{"formula": "BaCoTe3", "sg": "#14", "xc": "r2SCAN", "cell volume per atom [Å³ per atom]": 31.6}
{"formula": "S6O18", "sg": "#148", "xc": "G₀W₀@r2SCAN", "minimum vertical band gap from one-shot GW with spin-orbit coupling [eV]": 9.60, "calculated G0W0+SOC direct–fundamental gap difference [eV]": 0.00}
{"formula": "iridium sesquioxide", "sg": "#31", "xc": "r2SCAN", "cell volume per atom [Å³ per atom]": 11.1}
{"formula": "BaSi2As2", "sg": "#105", "xc": "r2SCAN", "bulk elastic modulus [GPa]": 57}